We ran HSE06 on Si on C's site near the interface of SiO2 on 4H-SiC(1-100) (0.2 Å into the amorphous SiO2 from interface 2, at a site bonded to 1 O + 3 Si) (remark: one site in one model; its depth differs with its charge; this method missed its lab check) and found that its +2/+1 CTL referenced to the 4H-SiC VBM is 0.11 eV, its +2/+1 defect level measured down from the conduction-band bottom of 4H-SiC is 3.02 eV, its thermodynamic charge-state transition energy (+2/+1) measured from the valence band top of amorphous SiO₂ is 2.61 eV, its E_C − E_t (+2/+1, a-SiO₂) is 4.87 eV, its +1/0 CTL referenced to the 4H-SiC VBM is 0.59 eV and its +1/0 defect level measured down from the conduction-band bottom of 4H-SiC is 2.55 eV.